At the DFT (LDA) level, Be₆CdHgSe₈ (F4̄3m, cubic) shows a conduction-band effective mass of 0.15 m_e.

At the DFT-PBEsol level, Cd₃Zn₃S₂Se₄ (P3m1, trigonal) shows a conduction-band effective mass of 0.09 m_e.

According to DFT-PBEsol, V₂Si₂O₇ (Fd3̄m, cubic) has a conduction-band effective mass of 1.28 m_e.

According to DFT-PBEsol, La₂ScAlO₆ (P6̄m2, hexagonal) has a conduction-band effective mass of 0.57 m_e.

At the DFT-PBEsol level, Hg₂SiTe₄ (I4̄2m, tetragonal) shows a conduction-band effective mass of 0.08 m_e.

According to DFT-PBEsol, Ca3HfMn2O9 (P-3m1) (remark: doubtful) has a conduction-band effective mass of 3.19 m_e.

According to DFT (r2SCAN), SrTaSbO₆ (P312, trigonal) has a conduction-band effective mass of 0.59 m_e.

At the DFT-PBEsol level, InGaTa₂O₈ (Cm, monoclinic) shows a conduction-band effective mass of 0.72 m_e.

According to N12, CdMg₃S₃Te (R3m, rhombohedral) has a conduction-band effective mass of 0.26 m_e.

According to rVV10, C18H10Cl2O2S2 (P21/c) has a conduction-band effective mass of 1.52 m_e.

According to DFT (r2SCAN), CdZnTe2 (Pm) has a conduction-band effective mass of 0.10 m_e.

At the mBEEF level, KInS2 (C2) shows a conduction-band effective mass of 0.41 m_e.

According to hybrid DFT (HSE06), CsHgCoH₆ (P312, trigonal) (under 3 GPa) (remark: doubtful) has a conduction-band effective mass of 1.36 m_e.

According to DFT-PBEsol, ScAlBr6 (Fm-3m) (on the lattice of ScGaBr6) has a conduction-band effective mass of 0.49 m_e.

At the DFT (LDA) level, C₂₆H₂₆Br₂N₂S₃ (P1̄, triclinic) shows a conduction-band effective mass of 1.79 m_e.

At the r2SCAN+rVV10 level, HgAlBr4 (P-1) shows a conduction-band effective mass of 1.33 m_e.